1. conversion of adsorbed CH3C(C)CHC(C)CH2 and adsorbed oxygen into adsorbed CH3C(C)CHC(C)CH and adsorbed OH on Ru(0001): RPBE//rev-vdW-DF2 E_act vs. separately adsorbed reactants 1.85 eV